Relaxed structures from a DFT study of an ordered monolayer of the alkene C13H24 (Si-H* + R-CH=CH2 → Si-CH2CH2R*, R = undec-10-enyl) on Si(111), with one H on each top Si atom

They can include metastable forms, forms that only their symmetry keeps from distorting, and reference structures, such as a clean host or a free molecule. Many lattices were held, and may come from another functional. Learned potentials proposed many of the starting structures, and made any amorphous part.

A slab (26 C, 54 H and 18 Si atoms), relaxed in rev-vdW-DF2 with the first 9 atoms held:
98
Lattice="-5.7655 3.3287 0 -5.7655 -3.3287 0 0 0 48" pbc="T T F"
H -3.844 -2.219 1
H -5.766 1.11 1
H -1.922 1.11 1
Si -3.844 -2.219 2.496
Si -5.766 1.11 2.496
Si -1.922 1.11 2.496
Si -7.687 0 3.28
Si -3.844 0 3.28
Si 0 0 3.28
Si -7.697 0.007 5.632
Si -3.84 0.003 5.635
Si -5.774 3.32 5.642
Si -9.609 -1.109 6.437
Si -5.771 -1.106 6.394
Si -1.933 -1.114 6.459
Si -5.715 -1.103 8.731
Si -9.567 -1.097 8.798
Si -7.654 2.196 8.832
Si -7.631 -2.212 9.538
Si -3.845 -2.219 9.613
Si -5.699 1.097 9.582
H -7.619 -2.177 11.053
C -4.345 -2.215 11.474
C -5.907 1.114 11.486
H -4.984 -1.325 11.598
H -10.813 0.265 11.557
H -6.587 0.265 11.693
H -6.517 2.016 11.69
H -4.103 0.221 12.365
H -4.116 1.968 12.394
H -8.457 0.169 12.533
C -4.766 1.087 12.51
H -2.655 -1.397 12.562
C -9.101 1.063 12.621
C -5.378 1.061 13.915
C -4.023 -2.27 13.988
H -6.041 0.177 13.991
H -6.059 1.93 14.014
H -4.688 -1.393 14.058
H -10.462 0.188 14.053
H -3.739 0.184 15.036
H -3.744 1.935 15.043
H -8.158 0.172 15.115
C -4.408 1.057 15.093
H -8.156 1.932 15.119
C -8.827 1.053 15.177
C -5.158 1.052 16.425
H -5.831 0.172 16.459
C -9.558 1.052 16.519
H -5.835 1.928 16.463
H -4.463 -1.403 16.565
H -10.229 0.179 16.565
H -3.59 0.179 17.637
H -3.596 1.928 17.64
H -7.971 0.172 17.71
C -8.643 1.052 17.745
C -4.263 1.051 17.662
H -7.972 1.931 17.71
H -5.731 0.165 18.981
C -5.059 1.046 18.965
H -5.735 1.923 18.987
H -4.33 -1.404 19.084
H -10.095 0.177 19.083
C -9.423 1.051 19.061
H -3.509 0.177 20.203
C -4.19 1.044 20.222
H -3.53 1.926 20.218
H -7.868 0.17 20.286
C -8.543 1.048 20.311
H -7.871 1.929 20.294
H -5.671 0.133 21.508
C -5.009 1.022 21.509
H -5.695 1.892 21.523
H -10.016 0.169 21.628
C -9.338 1.039 21.619
H -4.237 -1.412 21.652
H -7.775 0.131 22.802
H -3.459 0.176 22.765
C -4.165 1.023 22.78
H -3.531 1.923 22.805
C -8.449 1.008 22.864
H -7.781 1.89 22.863
H -5.596 0 24.009
C -5.018 0.946 24.048
H -9.941 0.11 24.138
H -5.776 1.75 24.057
C -9.221 0.947 24.19
H -4.064 -1.476 24.329
H -7.564 -0.039 25.264
H -3.244 0.481 25.288
C -4.215 0.993 25.315
C -8.338 0.731 25.384
C -4.59 1.606 26.44
H -5.54 2.145 26.505
C -8.44 1.349 26.563
H -3.444 -1.228 26.755
H -3.957 1.607 27.329
H -7.773 1.099 27.391

A slab (26 C, 54 H and 18 Si atoms), relaxed in rev-vdW-DF2 with the first 9 atoms held:
98
Lattice="-5.7655 3.3287 0 -5.7655 -3.3287 0 0 0 48" pbc="T T F"
H -3.844 -2.219 1
H -5.766 1.11 1
H -1.922 1.11 1
Si -3.844 -2.219 2.496
Si -5.766 1.11 2.496
Si -1.922 1.11 2.496
Si -7.687 0 3.28
Si -3.844 0 3.28
Si 0 0 3.28
Si -7.698 0.006 5.633
Si -3.838 0.001 5.636
Si -5.773 3.319 5.642
Si -5.771 -1.105 6.392
Si -3.843 2.218 6.437
Si -7.695 2.213 6.462
Si -5.715 -1.101 8.729
Si -9.566 -1.101 8.798
Si -7.647 2.194 8.836
Si -7.629 -2.212 9.539
Si -9.61 1.108 9.6
Si -5.695 1.094 9.596
H -7.619 -2.174 11.054
C -4.35 -2.218 11.456
H -10.816 0.26 11.54
C -5.903 1.107 11.504
H -4.991 -1.329 11.582
H -6.58 0.255 11.706
H -6.517 2.006 11.706
H -4.106 0.214 12.4
H -4.117 1.961 12.423
H -2.663 -1.395 12.541
H -8.459 0.171 12.512
C -4.769 1.082 12.539
C -9.106 1.063 12.6
C -5.389 1.06 13.942
C -4.032 -2.272 13.962
H -4.697 -1.396 14.032
H -10.469 0.185 14.025
H -6.056 0.178 14.016
H -6.067 1.932 14.036
H -8.169 0.171 15.093
H -3.757 0.18 15.071
C -4.425 1.054 15.127
H -8.169 1.931 15.099
H -3.759 1.931 15.079
C -8.839 1.051 15.152
H -4.485 -1.407 16.53
H -10.251 0.174 16.526
H -5.85 0.169 16.494
C -9.58 1.047 16.486
C -5.177 1.049 16.462
H -5.853 1.926 16.499
H -8.004 0.164 17.687
H -3.61 0.174 17.674
C -8.675 1.045 17.716
C -4.282 1.047 17.701
H -8.002 1.924 17.689
H -3.613 1.923 17.678
H -4.373 -1.409 19.041
H -10.142 0.171 19.037
H -5.751 0.164 19.022
C -9.469 1.044 19.021
C -5.076 1.042 19.008
H -5.75 1.921 19.03
H -7.926 0.157 20.25
H -3.535 0.166 20.254
C -8.598 1.038 20.273
C -4.212 1.035 20.273
H -7.923 1.916 20.26
H -3.55 1.916 20.275
H -5.721 0.129 21.523
C -5.052 1.011 21.549
H -5.733 1.885 21.55
H -4.28 -1.409 21.62
H -10.089 0.17 21.579
C -9.398 1.03 21.575
H -7.858 0.067 22.726
C -8.495 0.969 22.803
H -7.793 1.823 22.784
H -3.548 0.16 22.871
C -4.261 1.001 22.861
H -3.645 1.91 22.933
H -5.787 -0.031 24.007
H -5.958 1.721 23.972
H -10.104 0.28 24.069
C -5.209 0.909 24.067
C -9.229 0.955 24.151
H -3.868 -1.379 24.384
H -7.837 -0.465 25.109
C -8.346 0.496 25.274
C -4.591 1.033 25.425
H -3.949 1.902 25.595
H -5.459 -0.674 26.355
C -8.126 1.147 26.419
C -4.824 0.213 26.453
H -2.828 -1.217 26.62
H -7.463 0.741 27.184
H -4.387 0.397 27.437

A slab (26 C, 54 H and 18 Si atoms), relaxed in rev-vdW-DF2 with the first 9 atoms held:
98
Lattice="-5.7655 3.3287 0 -5.7655 -3.3287 0 0 0 48" pbc="T T F"
H -3.844 -2.219 1
H -5.766 1.11 1
H -1.922 1.11 1
Si -3.844 -2.219 2.496
Si -5.766 1.11 2.496
Si -1.922 1.11 2.496
Si -7.687 0 3.28
Si -3.844 0 3.28
Si 0 0 3.28
Si -5.759 -3.324 5.638
Si -7.688 -0.005 5.639
Si -3.842 0.001 5.638
Si -5.762 -1.104 6.442
Si -7.68 2.218 6.415
Si -3.847 2.216 6.443
Si -5.767 -1.089 8.806
Si -7.684 2.195 8.763
Si -3.858 2.224 8.807
Si -1.924 1.097 9.542
Si -3.861 -2.21 9.573
Si -5.759 1.118 9.631
H -1.91 1.086 11.058
C -9.348 1.169 11.46
C -5.955 1.158 11.545
H -2.97 -1.252 11.622
H -8.646 0.331 11.635
H -6.564 2.06 11.749
H -6.631 0.309 11.769
H -4.167 0.244 12.422
H -4.131 1.987 12.424
H -5.318 -1.34 12.514
H -11.046 0.241 12.497
C -4.636 -2.201 12.573
C -4.805 1.128 12.563
C -3.85 -2.198 13.89
H -3.169 -1.323 13.873
H -8.933 0.257 13.876
C -5.407 1.135 13.979
H -6.082 0.261 14.075
H -6.074 2.016 14.071
H -3.746 0.26 15.06
C -4.412 1.134 15.141
H -3.746 2.008 15.061
C -4.606 -2.195 15.215
H -5.267 -1.317 15.28
H -11.035 0.258 15.284
H -2.936 -1.319 16.272
H -8.703 0.258 16.274
C -9.374 1.134 16.377
C -5.085 1.133 16.52
H -5.753 0.254 16.609
H -5.756 2.01 16.609
H -9.18 -1.32 17.574
H -3.413 0.263 17.576
C -4.079 1.135 17.674
C -4.22 -2.193 17.775
H -4.878 -1.317 17.896
H -10.645 0.261 17.896
H -2.487 -1.316 18.73
H -8.252 0.259 18.728
C -8.915 1.135 18.868
C -4.701 1.136 19.072
H -5.364 0.257 19.192
H -5.366 2.014 19.189
H -8.751 -1.318 20.059
H -2.991 0.265 20.072
C -3.649 1.141 20.186
C -9.461 1.134 20.297
H -4.346 -1.318 20.447
H -10.118 0.262 20.443
H -7.694 0.249 21.179
H -7.685 2.004 21.167
C -8.346 1.131 21.342
C -4.243 1.153 21.593
H -4.903 0.273 21.727
H -4.911 2.029 21.708
H -8.309 -1.28 22.603
H -2.523 0.304 22.604
C -3.197 1.17 22.709
C -8.815 1.154 22.798
H -3.687 -1.293 22.967
H -9.465 0.291 23.01
H -6.949 1.997 23.447
H -7.034 0.253 23.658
C -7.629 1.181 23.768
C -3.84 1.154 24.099
H -4.476 0.247 24.169
H -4.542 2.003 24.207
H -1.907 0.649 25.059
C -2.86 1.162 25.236
C -7.983 1.388 25.217
H -3.22 -1.547 25.422
H -6.159 0.749 26.105
C -7.163 1.159 26.245
C -3.082 1.712 26.431
H -4.011 2.245 26.655
H -8.102 -1.661 27.227
H -7.473 1.359 27.273

A slab (26 C, 56 H and 24 Si atoms), relaxed in rev-vdW-DF2 with the first 12 atoms held:
106
Lattice="-3.8437 6.6574 0 -5.7655 -3.3287 0 0 0 48" pbc="T T F"
H -3.844 -2.219 1
H -5.766 1.11 1
H -1.922 1.11 1
H -3.844 4.438 1
Si -3.844 -2.219 2.496
Si -5.766 1.11 2.496
Si -1.922 1.11 2.496
Si -3.844 4.438 2.496
Si -3.844 0 3.28
Si 0 0 3.28
Si -5.766 3.329 3.28
Si -1.922 3.329 3.28
Si -3.843 0 5.637
Si -0.001 0.001 5.636
Si -5.773 3.329 5.641
Si -1.924 3.324 5.64
Si -5.76 -1.108 6.436
Si -1.918 -1.105 6.437
Si -7.695 2.215 6.432
Si -3.851 2.217 6.433
Si -5.743 -1.092 8.796
Si -7.678 2.202 8.79
Si -3.852 2.239 8.791
Si -5.739 5.56 8.798
Si -1.915 1.138 9.543
Si -7.66 4.43 9.541
Si -5.757 1.118 9.605
Si -3.834 4.443 9.614
H -1.919 1.172 11.054
H -7.634 4.406 11.052
C -6.005 1.079 11.501
C -3.993 4.249 11.513
H -6.924 0.476 11.62
H -4.989 3.784 11.636
H -6.277 2.099 11.836
H -3.266 3.481 11.841
H -4.597 -0.492 12.031
H -0.757 -0.395 12.061
H -3.993 1.144 12.318
H -8.649 2.607 12.316
C -4.896 0.51 12.393
C -3.891 5.489 12.408
H -7.343 -0.313 13.482
H -5.784 3.75 13.575
H -6.165 -1.593 13.792
H -2.483 -1.24 13.796
C -5.324 0.403 13.863
C -4.175 5.179 13.886
C -6.473 -0.577 14.112
H -5.619 1.408 14.228
H -3.442 4.431 14.249
C -5.592 4.67 14.159
H -4.454 0.099 14.474
H -4 6.092 14.486
H -3.218 2.191 15.166
H -7.337 2.825 15.308
H -4.169 -2.21 15.491
H -2.165 0.806 15.48
C -6.927 -0.606 15.571
C -5.855 4.366 15.635
C -2.386 1.841 15.809
H -7.159 0.429 15.897
C -7.236 3.764 15.889
H -5.079 3.667 16.008
H -6.095 -0.944 16.216
H -5.738 5.289 16.234
H -4.917 1.355 16.891
H -3.161 5.194 17.083
H -5.829 -3.194 17.172
H -3.897 -0.056 17.184
C -2.84 1.829 17.269
C -7.516 3.483 17.366
C -4.085 0.983 17.52
C -8.876 2.834 17.618
H -3.036 2.871 17.595
H -6.719 2.831 17.775
H -2.012 1.466 17.909
H -7.449 4.428 17.937
H -6.592 0.49 18.585
H -5.587 -0.918 18.937
H -1.716 -0.789 18.877
H -4.785 4.28 18.875
C -4.524 0.973 18.985
C -9.176 2.617 19.101
C -5.773 0.131 19.237
H -4.721 2.012 19.316
C -4.759 5.275 19.36
H -5.312 -3.065 19.626
H -3.692 0.609 19.617
H -8.366 2.018 19.557
H -2.569 2.995 20.227
H -3.417 -1.628 20.541
C -6.24 0.182 20.698
C -1.758 2.776 20.935
C -5.076 5.138 20.855
H -6.382 1.249 20.964
C -6.442 4.582 21.122
H -1.167 -0.507 21.3
H -5.452 -0.206 21.37
H -4.31 4.52 21.359
C -1.987 1.904 21.922
H -2.956 1.414 22.043
C -6.73 3.614 21.998
H -7.753 3.263 22.151
H -5.948 3.143 22.602
H -1.212 1.656 22.654

A slab (26 C, 56 H and 24 Si atoms), relaxed in rev-vdW-DF2 with the first 12 atoms held:
106
Lattice="7.6873 0 0 3.8437 6.6574 0 0 0 48" pbc="T T F"
H 1.922 1.11 1
H 5.766 1.11 1
H 3.844 4.438 1
H 7.687 4.438 1
Si 1.922 1.11 2.496
Si 5.766 1.11 2.496
Si 3.844 4.438 2.496
Si 7.687 4.438 2.496
Si 0 0 3.28
Si 3.844 0 3.28
Si 1.922 3.329 3.28
Si 5.766 3.329 3.28
Si 3.845 0.009 5.629
Si 7.689 0.01 5.629
Si 1.923 3.318 5.642
Si 5.766 3.318 5.642
Si 5.767 5.548 6.39
Si 9.611 5.547 6.39
Si 3.844 2.217 6.463
Si 7.688 2.218 6.463
Si 5.771 5.551 8.729
Si 9.615 5.551 8.729
Si 3.837 2.195 8.838
Si 7.681 2.195 8.838
Si 3.849 4.457 9.506
Si 7.693 4.457 9.505
Si 1.916 1.063 9.613
Si 5.76 1.063 9.613
H 3.846 4.602 11.008
H 7.689 4.601 11.007
C 1.961 0.982 11.53
C 5.804 0.982 11.53
H 2.232 3.129 11.545
H 6.073 3.129 11.545
H 2.964 0.621 11.824
H 6.808 0.622 11.825
H 1.245 0.222 11.896
H 5.088 0.222 11.896
H 4.459 2.615 11.988
H 8.304 2.617 11.988
C 1.682 2.365 12.129
C 5.525 2.365 12.129
H 2.686 4.595 13.254
H 6.53 4.596 13.253
C 2.055 2.566 13.6
C 5.898 2.568 13.6
H 3.068 2.163 13.787
H 6.91 2.163 13.788
H 4.856 4.461 13.78
H 8.7 4.459 13.784
C 5.87 4.055 13.961
C 9.714 4.053 13.963
H 1.375 1.99 14.258
H 5.216 1.994 14.258
H 7.206 6.278 14.883
H 11.052 6.274 14.885
C 6.306 4.381 15.386
C 10.152 4.377 15.388
H 5.527 6.402 15.401
H 9.372 6.398 15.403
H 3.419 3.862 15.606
H 7.259 3.865 15.607
C 6.478 5.882 15.619
C 10.324 5.878 15.622
H 5.572 3.973 16.108
H 9.421 3.968 16.111
H 4.103 1.418 16.52
H 7.946 1.417 16.52
H 2.426 1.63 17.022
H 6.269 1.628 17.022
C 6.941 6.229 17.032
C 10.786 6.227 17.034
C 3.347 1.063 17.249
C 7.191 1.062 17.249
H 4.022 5.664 17.268
H 7.864 5.665 17.265
H 6.186 5.877 17.761
H 10.032 5.875 17.764
H 4.844 3.23 18.188
H 8.687 3.23 18.19
C 3.815 1.388 18.667
C 7.658 1.388 18.668
H 3.165 3.458 18.669
H 7.008 3.458 18.671
H 0.891 0.816 18.89
H 4.735 0.816 18.888
C 4.074 2.876 18.9
C 7.917 2.876 18.902
H 3.065 1.023 19.394
H 6.908 1.023 19.395
H 5.672 5.019 19.86
H 9.518 5.018 19.868
C 4.533 3.187 20.333
C 8.375 3.186 20.336
C 4.901 4.626 20.536
C 8.744 4.624 20.54
H 1.567 2.549 20.558
H 5.413 2.551 20.555
H 3.75 2.895 21.056
H 7.591 2.894 21.057
C 4.38 5.438 21.459
C 8.22 5.437 21.461
H 4.703 6.478 21.551
H 8.543 6.477 21.554
H 3.61 5.095 22.156
H 7.446 5.094 22.154

A slab (26 C, 56 H and 24 Si atoms), relaxed in rev-vdW-DF2 with the first 12 atoms held:
106
Lattice="7.6873 0 0 3.8437 6.6574 0 0 0 48" pbc="T T F"
H 1.922 1.11 1
H 5.766 1.11 1
H 3.844 4.438 1
H 7.687 4.438 1
Si 1.922 1.11 2.496
Si 5.766 1.11 2.496
Si 3.844 4.438 2.496
Si 7.687 4.438 2.496
Si 0 0 3.28
Si 3.844 0 3.28
Si 1.922 3.329 3.28
Si 5.766 3.329 3.28
Si 3.85 0.003 5.642
Si 1.927 3.332 5.642
Si 5.754 3.322 5.629
Si 11.519 6.651 5.629
Si 7.682 2.217 6.391
Si 5.761 5.546 6.391
Si 3.841 2.217 6.463
Si 9.606 5.546 6.463
Si 7.673 2.216 8.73
Si 5.752 5.545 8.73
Si 3.863 2.218 8.838
Si 9.628 5.547 8.839
Si 1.896 1.1 9.505
Si 7.661 4.428 9.506
Si 5.801 1.118 9.617
Si 3.88 4.448 9.616
H 1.775 1.029 11.007
H 7.54 4.358 11.008
C 5.852 1.202 11.534
C 3.932 4.531 11.533
H 3.843 0.399 11.562
H 9.61 3.729 11.563
H 5.686 2.257 11.821
H 3.767 5.586 11.821
H 6.865 0.944 11.896
H 4.945 4.273 11.895
H 3.151 2.571 12.028
H 8.916 5.899 12.026
C 4.777 0.298 12.149
C 2.857 3.628 12.149
H 2.324 0.221 13.268
H 8.092 3.553 13.269
C 4.421 0.558 13.616
C 2.502 3.889 13.617
H 4.333 1.646 13.792
H 1.268 2.117 13.81
H 10.101 4.978 13.791
H 7.03 5.443 13.81
C 8.868 3.207 13.981
C 6.943 6.533 13.981
H 5.235 0.21 14.283
H 3.316 3.542 14.283
H 0.509 0.074 14.91
H 6.278 3.41 14.908
C 2.611 0.134 15.403
H 6.932 1.852 15.407
C 8.379 3.464 15.404
H 5.011 5.177 15.413
H 2.636 1.221 15.611
C 6.964 2.934 15.637
H 8.404 4.551 15.613
C 5.041 6.259 15.639
H 9.075 3.003 16.131
H 7.152 6.332 16.131
H 4.338 3.143 16.545
H 10.104 6.47 16.547
H 4.978 1.575 17.034
H 3.056 4.903 17.038
C 6.442 3.169 17.052
C 4.52 6.498 17.054
H 0.717 0.921 17.286
C 5.02 2.655 17.269
H 6.483 4.25 17.285
C 10.785 5.983 17.273
H 7.12 2.682 17.78
H 5.198 6.012 17.783
H 2.396 2.891 18.22
H 8.16 6.221 18.222
H 3.025 1.308 18.675
C 4.508 2.891 18.69
H 8.787 4.637 18.674
C 10.272 6.219 18.693
H 6.475 0.641 18.924
C 3.086 2.383 18.922
H 4.555 3.971 18.921
C 8.849 5.712 18.923
H 5.195 2.409 19.412
H 10.958 5.736 19.416
H 8.126 2.709 19.897
H 6.202 6.045 19.905
C 2.596 2.607 20.36
C 8.36 5.932 20.363
H 4.644 0.349 20.605
C 8.849 2.222 20.564
H 2.722 3.682 20.6
C 6.925 5.549 20.566
H 3.238 2.055 21.071
H 9.001 5.377 21.071
C 8.4 1.361 21.48
C 6.474 4.684 21.478
H 7.334 1.134 21.574
H 5.408 4.46 21.572
H 1.391 0.849 22.168
H 7.152 4.165 22.161

A slab (26 C, 58 H and 30 Si atoms), relaxed in rev-vdW-DF2 with the first 15 atoms held:
114
Lattice="-7.6874 6.6574 0 -5.7655 -3.3287 0 0 0 48" pbc="T T F"
H -3.844 -2.219 1
H -9.609 1.11 1
H -5.766 1.11 1
H -1.922 1.11 1
H -7.687 4.438 1
Si -3.844 -2.219 2.496
Si -9.609 1.11 2.496
Si -5.766 1.11 2.496
Si -1.922 1.11 2.496
Si -7.687 4.438 2.496
Si -7.687 0 3.28
Si -3.844 0 3.28
Si 0 0 3.28
Si -9.609 3.329 3.28
Si -5.766 3.329 3.28
Si -7.689 0 5.637
Si -3.847 -0.007 5.637
Si -0.01 0.007 5.638
Si -9.607 3.326 5.633
Si -5.769 3.323 5.637
Si -5.77 -1.102 6.448
Si -11.536 2.223 6.403
Si -7.689 2.215 6.442
Si -3.842 2.212 6.424
Si -9.612 5.54 6.433
Si -11.533 2.239 8.746
Si -5.755 -1.088 8.813
Si -7.678 2.209 8.806
Si -3.842 2.207 8.778
Si -9.614 5.531 8.793
Si -9.633 1.105 9.518
Si -1.911 1.094 9.546
Si -7.667 4.443 9.538
Si -5.749 1.135 9.624
Si -11.533 4.435 9.592
H -9.737 1.084 11.02
H -7.614 4.462 11.048
H -1.921 1.029 11.056
H -7.606 0.058 11.38
C -3.97 -2.277 11.497
C -5.762 1.226 11.538
H -12.486 3.675 11.708
H -4.327 -1.291 11.84
H -5.608 2.279 11.836
H -9.829 3.202 11.777
H -4.876 0.68 11.91
C -7.064 0.651 12.14
C -10.401 3.995 12.295
H -9.729 4.87 12.348
H -7.75 1.481 12.396
H -2.861 1.904 12.896
H -6.329 5.322 12.905
H -6.128 -1.039 13.102
C -6.871 -0.258 13.355
H -10.555 1.363 13.49
C -11.352 2.098 13.72
C -10.756 3.509 13.707
C -8.17 -0.943 13.783
H -8.901 -0.184 14.123
H -6.441 0.315 14.198
H -7.467 3.475 14.188
H -11.477 4.219 14.156
H -3.841 0.027 14.317
H -9.859 3.531 14.354
H -1.437 0.612 14.557
C -2.214 1.337 14.877
H -5.971 2.917 14.947
C -6.265 5.062 15.039
C -6.809 3.633 15.067
C -3.498 0.58 15.214
H -7.096 5.771 15.223
H -4.301 1.309 15.444
H -8.726 1.667 15.536
H -7.585 -1.508 15.79
H -4.991 -1.704 15.86
H -11.321 1.875 15.879
H -2.554 -1.123 16.165
H -7.236 1.174 16.346
C -7.581 3.315 16.347
C -3.351 -0.386 16.389
C -8.091 1.875 16.42
H -8.44 4.009 16.438
C -4.642 -1.126 16.736
H -5.44 -0.384 16.942
H -4.248 3.265 16.861
H -6.94 3.524 17.225
H -3.007 0.173 17.28
H -0.339 -0.114 17.501
C -8.884 1.587 17.694
H -11.4 3.852 17.735
H -8.59 -0.562 17.785
C -9.427 0.161 17.773
H -9.726 2.302 17.763
C -4.499 -2.053 17.941
H -5.69 1.583 18.151
C -5.798 -2.763 18.318
H -6.611 -2.017 18.416
H -8.248 1.786 18.577
H -4.133 -1.466 18.804
C -4.548 3.266 19.007
H -5.361 4.02 18.98
C -5.156 1.898 19.059
H -6.77 5.715 19.57
C -7.613 6.429 19.628
H -9.739 0.132 19.93
H -2.103 -0.355 19.993
C -8.874 5.694 19.967
H -5.58 0.077 20.065
C -5.101 1.058 20.096
H -8.069 3.745 20.196
C -8.957 4.384 20.213
H -5.444 -2.848 20.443
H -9.909 3.9 20.443
H -4.581 1.327 21.021

A slab (26 C, 58 H and 30 Si atoms), relaxed in rev-vdW-DF2 with the first 15 atoms held:
114
Lattice="-7.6874 6.6574 0 -5.7655 -3.3287 0 0 0 48" pbc="T T F"
H -3.844 -2.219 1
H -9.609 1.11 1
H -5.766 1.11 1
H -1.922 1.11 1
H -7.687 4.438 1
Si -3.844 -2.219 2.496
Si -9.609 1.11 2.496
Si -5.766 1.11 2.496
Si -1.922 1.11 2.496
Si -7.687 4.438 2.496
Si -7.687 0 3.28
Si -3.844 0 3.28
Si 0 0 3.28
Si -9.609 3.329 3.28
Si -5.766 3.329 3.28
Si -7.691 0.002 5.636
Si -3.838 -0.011 5.641
Si -0.011 -0.001 5.64
Si -9.612 3.342 5.634
Si -5.768 3.321 5.632
Si -5.769 -1.107 6.431
Si -11.53 2.217 6.4
Si -7.699 2.226 6.425
Si -3.843 2.209 6.419
Si -9.606 5.548 6.478
Si -11.529 2.209 8.742
Si -5.776 -1.11 8.79
Si -7.704 2.241 8.782
Si -3.829 2.196 8.771
Si -9.586 5.547 8.861
Si -9.616 1.088 9.523
Si -5.785 1.129 9.522
Si -11.541 4.417 9.541
Si -1.909 1.122 9.626
Si -7.638 4.443 9.616
H -9.657 1.037 11.033
H -5.85 1.194 11.029
H -11.626 4.329 11.046
H -3.889 0.2 11.373
C -1.991 1.261 11.536
C -7.497 4.487 11.528
H -9.482 3.624 11.634
H -7.962 -1.001 11.754
H -6.466 4.217 11.825
H -7.638 5.543 11.832
H -6.77 -2.287 11.985
C -3.102 0.373 12.13
H -8.204 2.534 12.154
C -8.536 3.588 12.209
H -2.697 -0.631 12.352
H -5.703 0.089 12.881
H -4.08 1.999 13.156
H -10.922 3.389 13.298
C -3.789 0.95 13.37
C -8.878 3.947 13.659
H -9.015 5.044 13.739
C -5.042 0.165 13.766
H -4.77 -0.876 14.03
C -10.168 3.251 14.1
H -7.8 0.246 14.219
H -3.078 0.998 14.217
H -10.003 2.157 14.165
H -8.038 3.696 14.335
H -5.977 1.877 14.702
H -12.795 3.395 14.754
C -5.83 0.799 14.915
C -7.193 0.146 15.142
H -7.058 -0.942 15.299
H -3.143 -1.787 15.368
C -10.772 3.765 15.406
C -12.17 3.196 15.649
H -4.196 3.582 15.628
H -6.346 5.422 15.73
H -5.235 0.754 15.848
H -1.434 0.084 16.166
H -8.085 1.826 16.178
C -7.966 0.734 16.323
H -10.11 3.527 16.26
C -9.34 0.098 16.532
H -3.457 2.329 16.63
H -5.24 -1.79 16.793
C -5.187 -2.893 16.879
C -0.83 -0.125 17.072
H -6.328 3.557 17.086
H -8.465 5.428 17.146
H -7.368 0.619 17.248
H -3.56 0.049 17.601
H -10.171 1.736 17.68
C -10.074 0.636 17.76
H -12.269 3.564 17.785
H -5.608 2.251 18.03
C -5.692 3.351 17.968
H -7.372 -1.791 18.215
C -1.545 0.435 18.301
C -2.947 -0.136 18.505
H -2.89 -1.235 18.616
H -8.482 3.55 18.591
H -9.452 0.458 18.658
H -5.739 0.104 19.075
H -0.933 0.237 19.201
C -6.39 3.873 19.234
H -6.43 4.979 19.179
C -7.778 3.332 19.406
H -3.689 1.559 19.613
C -3.657 0.457 19.732
C -5.049 -0.066 19.914
H -5.782 3.622 20.123
C -8.196 2.608 20.447
H -9.221 2.235 20.513
H -3.06 0.254 20.64
C -5.493 -0.721 20.989
H -6.521 -1.083 21.056
H -7.523 2.359 21.272
H -4.842 -0.914 21.847

A slab (26 C, 58 H and 30 Si atoms), relaxed in rev-vdW-DF2 with the first 15 atoms held:
114
Lattice="-7.6874 6.6574 0 -5.7655 -3.3287 0 0 0 48" pbc="T T F"
H -3.844 -2.219 1
H -9.609 1.11 1
H -5.766 1.11 1
H -1.922 1.11 1
H -7.687 4.438 1
Si -3.844 -2.219 2.496
Si -9.609 1.11 2.496
Si -5.766 1.11 2.496
Si -1.922 1.11 2.496
Si -7.687 4.438 2.496
Si -7.687 0 3.28
Si -3.844 0 3.28
Si 0 0 3.28
Si -9.609 3.329 3.28
Si -5.766 3.329 3.28
Si -7.691 -0.004 5.632
Si -3.843 0.003 5.639
Si -13.451 3.329 5.632
Si -9.619 3.322 5.641
Si -5.758 3.332 5.643
Si -5.768 -1.109 6.421
Si -7.683 2.218 6.408
Si -9.604 5.547 6.416
Si -11.545 2.219 6.461
Si -3.836 2.217 6.453
Si -5.781 -1.107 8.774
Si -11.561 2.23 8.837
Si -7.678 2.235 8.753
Si -3.816 2.213 8.823
Si -9.58 5.549 8.765
Si -3.835 -2.175 9.535
Si -9.606 1.134 9.532
Si -5.766 1.113 9.536
Si -1.895 1.084 9.617
Si -7.704 4.413 9.629
H -3.833 -2.084 11.043
H -5.777 1.102 11.046
H -9.607 1.199 11.037
C -1.782 1.039 11.534
C -7.964 4.172 11.521
H -8.582 3.255 11.578
H -7.955 -0.157 11.678
H -6.471 -2.346 11.787
H -2.244 0.103 11.903
H -11.526 2.564 11.909
H -8.613 4.991 11.881
H -5.964 3.41 12.014
H -3.542 2.134 12.125
C -8.21 -1.087 12.218
C -6.75 4.051 12.458
C -11.939 2.089 12.817
H -12.771 2.746 13.144
H -6.399 0.642 13.175
H -7.068 3.539 13.388
H -10.059 4.012 13.375
H -9.986 1.508 13.566
C -7.834 -0.886 13.69
H -5.642 -0.879 13.67
C -6.482 -0.193 13.899
C -10.87 2.084 13.908
H -8.61 -0.255 14.16
H -2.097 1.476 14.23
C -10.447 3.506 14.279
H -11.346 4.082 14.578
H -5.011 1.971 14.695
H -8.589 5.489 14.723
H -11.255 1.56 14.805
H -8.512 3.006 15.124
C -6.335 0.378 15.309
H -4.176 0.593 15.426
C -9.405 3.604 15.393
H -7.222 1.007 15.523
C -5.081 1.227 15.514
C -8.994 5.052 15.658
H -2.215 -1.013 15.893
H -5.253 -2.87 16.067
H -6.361 -0.438 16.055
H -9.54 0.258 16.29
H -9.807 3.154 16.322
H -7.06 4.66 16.563
C -7.979 5.238 16.784
C -5.079 1.955 16.859
H -5.99 2.582 16.93
C -5.703 -3.276 16.993
H -2.934 2.213 17.016
H -0.875 0.626 17.141
C -3.85 2.831 17.095
H -4.131 -1.03 17.52
H -5.162 1.219 17.68
H -8.385 4.819 17.725
H -8.325 1.841 17.895
H -11.48 3.166 18.008
C -12.46 3.652 18.175
C -4.574 -1.503 18.416
C -9.641 0.208 18.45
H -5.579 -1.049 18.54
H -4.794 4.15 18.524
H -7.501 0.468 18.641
H -2.399 0.195 18.732
C -8.417 1.087 18.699
H -12.881 3.188 19.087
H -3.951 2.78 19.255
C -3.749 -1.176 19.623
C -2.719 -0.326 19.64
C -8.459 1.802 20.058
H -9.341 2.467 20.106
H -6.274 2.021 20.31
C -7.215 2.589 20.336
H -4.044 -1.678 20.555
H -2.166 -0.107 20.557
C -7.174 3.9 20.587
H -8.09 4.499 20.614
H -8.594 1.036 20.848
H -6.231 4.419 20.774
